First-principles data

- Ti<sub>4</sub>Ag<sub>2</sub>O<sub>9</sub> (P-3c1, no. 165): Meep, on r2SCAN with the gap of HSE06 flat-lens zone efficiency at λ = 365 nm 87 %
- HfSnO3 (R3m): Meep, on r2SCAN with the gap of HSE06 flat-lens zone efficiency at λ = 365 nm 86 %
- Ti<sub>3</sub>Sc<sub>2</sub>O<sub>9</sub> (Cc, no. 9): Meep, on r2SCAN with the gap of HSE06 flat-lens zone efficiency at λ = 365 nm 84 %
- Ca2PbTi2Ta2O12 (P1): Meep, on r2SCAN with the gap of HSE06 flat-lens zone efficiency at λ = 365 nm 86 %